Calculated properties

[r²SCAN] Cs2RhU3O12 (R-3m): electrons per atom (filled shells, Cs 5p) = 5.9, band centre from the valence band top (filled shells, Cs 5p) = -7.32 eV, electrons per atom (filled shells, Rh 4d) = 6.8, band centre from the valence band top (filled shells, Rh 4d) = -3.24 eV, electrons per atom (filled shells, U 6d) = 1.7, band centre from the valence band top (filled shells, U 6d) = -3.86 eV
[r2SCAN+rVV10] ordered CdTe0.2S0.8 (R3m): electrons per atom (filled shells, Cd 4d) = 10, band centre from the valence band top (filled shells, Cd 4d) = -8.84 eV, electrons per atom (filled shells, Te 5s) = 1.9, band centre from the valence band top (filled shells, Te 5s) = -11.15 eV, electrons per atom (filled shells, Te 5p) = 5.1, band centre from the valence band top (filled shells, Te 5p) = -2.35 eV
[r2SCAN+U] Co2Ti3V(PO4)6 (P1): electrons per atom (filled shells, P 3p) = 1.0, band centre from the valence band top (filled shells, P 3p) = -7.63 eV, electrons per atom (filled shells, O 2p) = 5.0, band centre from the valence band top (filled shells, O 2p) = -5.38 eV
[r²SCAN] Zr6PtSb2 (P-62m): electrons per atom (filled shells, Sb 5p) = 3.6, band centre from the Fermi level (filled shells, Sb 5p) = -3.63 eV
[r²SCAN] MgAu4Ga (Cmmm): electrons per atom (filled shells, Au 5d) = 9.7, band centre from the Fermi level (filled shells, Au 5d) = -4.74 eV, electrons per atom (filled shells, Ga 4s) = 1.4, band centre from the Fermi level (filled shells, Ga 4s) = -6.67 eV, electrons per atom (filled shells, Ga 4p) = 2.6, band centre from the Fermi level (filled shells, Ga 4p) = -4.16 eV
[r²SCAN] PtCuAu (I4mm): electrons per atom (filled shells, Pt 5d) = 9.2, band centre from the Fermi level (filled shells, Pt 5d) = -2.80 eV, electrons per atom (filled shells, Cu 3d) = 9.8, band centre from the Fermi level (filled shells, Cu 3d) = -2.42 eV, electrons per atom (filled shells, Au 5d) = 9.7, band centre from the Fermi level (filled shells, Au 5d) = -4.51 eV
[r²SCAN] Cu2HgGeTeS3 (Cm): electrons per atom (filled shells, Ge 4p) = 2.2, electrons per atom (filled shells, Te 5s) = 1.8, band centre from the valence band top (filled shells, Te 5s) = -11.70 eV, electrons per atom (filled shells, Te 5p) = 4.5, band centre from the valence band top (filled shells, Te 5p) = -3.14 eV, electrons per atom (filled shells, S 3p) = 4.8
[r2SCAN+U] GdCu(SeO3)2Cl (P-1): electrons per atom (filled shells, Gd 5d) = 1.1, band centre from the valence band top (filled shells, Gd 5d) = -3.14 eV, electrons per atom (filled shells, Gd 4f) = 7.1, band centre from the valence band top (filled shells, Gd 4f) = -2.93 eV, electrons per atom (filled shells, Cu 3d) = 9.2, band centre from the valence band top (filled shells, Cu 3d) = -3.16 eV
[r²SCAN] Y2CoPt3Ge4 (P-4m2): electrons per atom (filled shells, Ge 4s) = 1.4, band centre from the Fermi level (filled shells, Ge 4s) = -9.43 eV, electrons per atom (filled shells, Ge 4p) = 2.9, band centre from the Fermi level (filled shells, Ge 4p) = -4.02 eV
[r²SCAN] Sr2GaTiO6 (Fm-3m): electrons per atom (filled shells, Ga 4s) = 0.4, band centre from the Fermi level (filled shells, Ga 4s) = -5.86 eV, electrons per atom (filled shells, Ga 4p) = 0.7, band centre from the Fermi level (filled shells, Ga 4p) = -3.71 eV, electrons per atom (filled shells, Ti 3d) = 2.0, band centre from the Fermi level (filled shells, Ti 3d) = -3.00 eV
[r2SCAN+rVV10] C20H10ClFN2O (P-1): electrons per atom (filled shells, C 2p) = 2.6, band centre from the valence band top (filled shells, C 2p) = -5.23 eV, electrons per atom (filled shells, H 1s) = 0.7, band centre from the valence band top (filled shells, H 1s) = -6.08 eV, electrons per atom (filled shells, O 2p) = 4.6, band centre from the valence band top (filled shells, O 2p) = -3.84 eV
[r2SCAN+rVV10] C8H20F6N4O6PRh2 (P-1): electrons per atom (filled shells, F 2p) = 5.4, band centre from the valence band top (filled shells, F 2p) = -5.91 eV
[r²SCAN] CaYON (P4/mmm): electrons per atom (filled shells, Y 4d) = 1.4, band centre from the valence band top (filled shells, Y 4d) = -2.27 eV, electrons per atom (filled shells, O 2p) = 5.2, band centre from the valence band top (filled shells, O 2p) = -3.35 eV, electrons per atom (filled shells, N 2p) = 4.4, band centre from the valence band top (filled shells, N 2p) = -1.57 eV
[r²SCAN] Sc6Se2S (P21/c): electrons per atom (filled shells, Sc 3d) = 2.0, band centre from the Fermi level (filled shells, Sc 3d) = -1.64 eV, electrons per atom (filled shells, Se 4p) = 4.7, band centre from the Fermi level (filled shells, Se 4p) = -5.17 eV, electrons per atom (filled shells, S 3p) = 4.7, band centre from the Fermi level (filled shells, S 3p) = -5.41 eV
[r2SCAN+U] Sr2CrNpO6 (P-1): electrons per atom (filled shells, Cr 3d) = 4.1, band centre from the valence band top (filled shells, Cr 3d) = -2.51 eV, electrons per atom (filled shells, Np 6d) = 1.7, band centre from the valence band top (filled shells, Np 6d) = -4.24 eV, electrons per atom (filled shells, Np 5f) = 3.7, band centre from the valence band top (filled shells, Np 5f) = -1.86 eV
[r2SCAN+rVV10] YHgTc2O8 (P-3m1): electrons per atom (filled shells, O 2p) = 4.7, band centre from the Fermi level (filled shells, O 2p) = -5.30 eV